crystal, system, method, remark, result
Hf replacing Si near the interface of HfO2 on Si(001), "2.7 Å into the Si from interface 2, the lower (001) face of Si against HfO2, at a site bonded to 4 Si", TASK, one site in one model; one charge is only metastable; not converged with the cell's size, defect level (+1/0) above E_V of silicon -0.34 eV; defect level (0/-1) above E_V of silicon 1.15 eV
N interstitial near the Si(001) interface with Si4O5N2, "d = 1.5 Å into Si from interface 2, 3-fold Si coordination for q = +1, 2-fold for q = -1", TASK, one site in one model; includes a wider rearrangement of the stack; its rebonding leaves an atom further out short of a bond; the same calculation in HSE06 missed its lab check, defect level (0/-1) above E_V of silicon 0.36 eV
O vacancy with added 2 H near the interface of SiO2 on Si(001) (model 2), "in the silicon, 0.8 Å away from interface 1", HISS, one site in one model; a metastable level in HSE06; the same calculation in HSE06 missed its lab check, defect level (+2/+1) above E_V of silicon 0.42 eV
O vacancy near the interface of HfO2 on SiO2 on Si(110), "in a-SiO2, 1.2 Å from the Si(110)/SiO2 interface (top Si face, interface 1), site bonded to 2 Si", HISS, one site in one model; one charge is only metastable; the defect moves or rebonds away from this site; the same calculation in HSE06 missed its lab check, defect level (+2/0) above E_V of silicon -0.28 eV; defect level (0/-1) above E_V of silicon 1.91 eV